Computed values

* HF/In2O3(111) (bixbyite phase, coverage 3.4 nm⁻², clean starting surface), in-plane supercell area: 1.78 nm2: r²SCAN+rVV10 (remark: a rebuilt layer, which a real surface needn't reach) mean atoms-in-molecules (AIM) charge by Bader partitioning for added F with In coordination number 2 -0.79 e, ⟨d(F–In)⟩ for added F bonded to 2 In 2.217 Å
* Br-covered Cu(110) at a coverage of 1.4 Br atoms/nm², starting from the clean surface, in-plane supercell area: 0.72 nm2: r²SCAN+rVV10 mean atoms-in-molecules (AIM) charge by Bader partitioning for added Br with Cu coordination number 2 -0.48 e, ⟨d(Br–Cu)⟩ for added Br bonded to 2 Cu 2.373 Å
* α-cristobalite SiO2(101) with 4.9 F per nm², after adsorbing 2.5 HF per nm², 1.63 nm² cell: r²SCAN+rVV10 (remark: a rebuilt layer, which a real surface needn't reach) mean atoms-in-molecules (AIM) charge by Bader partitioning for added F with Si coordination number 1 -0.86 e, ⟨d(F–Si)⟩ for added F bonded to 1 Si 1.567 Å
* RuAl(110) slab, initially bare, with S surface coverage of 12.0 atoms per square nanometre, in-plane supercell area: 1.00 nm2: r²SCAN+rVV10 (remark: a rebuilt layer, which a real surface needn't reach; r2SCAN+rVV10's magnetism here may be an artefact) mean atoms-in-molecules (AIM) charge by Bader partitioning for added S with Al coordination number 2 -1.47 e, ⟨d(S–Al)⟩ for added S bonded to 2 Al 2.189 Å
* initially bare wurtzite ZnO(10-10) with 3.0 O/nm² each replaced by 2 Br, in-plane supercell area: 1.34 nm2: r²SCAN+rVV10 (remark: a rebuilt layer, which a real surface needn't reach) mean atoms-in-molecules (AIM) charge by Bader partitioning for added Br with Zn coordination number 2 -0.53 e, ⟨d(Br–Zn)⟩ for added Br bonded to 2 Zn 2.468 Å
* initially bare GaN(10-10), after adsorbing 9.1 HCl per nm², 0.99 nm² cell: r²SCAN+rVV10 (remark: a rebuilt layer, which a real surface needn't reach) mean atoms-in-molecules (AIM) charge by Bader partitioning for added Cl with Ga coordination number 1 -0.58 e, ⟨d(Cl–Ga)⟩ for added Cl bonded to 1 Ga 2.136 Å
* β-Si3N4(0001) (6.0 OH/nm², 6.0 NH/nm²) after Cl substitution of 2.0 OH/nm², in-plane supercell area: 1.50 nm2: r²SCAN+rVV10 (remark: the starting surface has a lower form) mean atoms-in-molecules (AIM) charge by Bader partitioning for added Cl with Si coordination number 1 -0.79 e, ⟨d(Cl–Si)⟩ for added Cl bonded to 1 Si 2.072 Å
* hydroxylated monoclinic HfO2(001) surface bearing 7.6 bridging OH/nm², after 0.9 OH/nm² were substituted by Cl, in-plane supercell area: 1.05 nm2: r²SCAN+rVV10 mean atoms-in-molecules (AIM) charge by Bader partitioning for added Cl with Hf coordination number 2 -0.70 e, ⟨d(Cl–Hf)⟩ for added Cl bonded to 2 Hf 2.640 Å
* fluorinated monoclinic ZrO2(001), with 7.5 bridging F per nm², after adsorbing 1.9 HF per nm², 1.07 nm² cell: r²SCAN+rVV10 mean atoms-in-molecules (AIM) charge by Bader partitioning for added F with Zr coordination number 1 -0.71 e, ⟨d(F–Zr)⟩ for added F bonded to 1 Zr 1.951 Å
* bixbyite-type Y2O3(111) prehydroxylated with 3.1 OH/nm² in bridge sites, after uptake of 4.1 HF/nm², in-plane supercell area: 1.94 nm2: r²SCAN+rVV10 mean atoms-in-molecules (AIM) charge by Bader partitioning for added H with O coordination number 1 0.56 e, ⟨d(H–O)⟩ for added H bonded to 1 O 0.963 Å
* hydroxylated anatase TiO2(001) with 4.7 terminal OH/nm² after adsorption of 4.7 HCl/nm², in-plane supercell area: 1.28 nm2: r²SCAN+rVV10 mean atoms-in-molecules (AIM) charge by Bader partitioning for added H with O coordination number 1 0.62 e, ⟨d(H–O)⟩ for added H bonded to 1 O 0.982 Å
* AlN(10-10), with one OH on each top Al and one H on each top N, after adsorbing 2.2 HF per nm², in-plane supercell area: 0.93 nm2: r²SCAN+rVV10 (remark: a rebuilt layer, which a real surface needn't reach; the starting surface has a lower form) mean atoms-in-molecules (AIM) charge by Bader partitioning for added H with N coordination number 1 0.40 e, ⟨d(H–N)⟩ for added H bonded to 1 N 1.016 Å